DFT results

r2SCAN+SOC run on In₂Pd₃Sb (space group Cmcm), (110) face, slab thickness = 12.2 Å (remark: doubtful: it includes the strain energy of another functional's geometry) finished: γ_surf = 0.93 J/m^2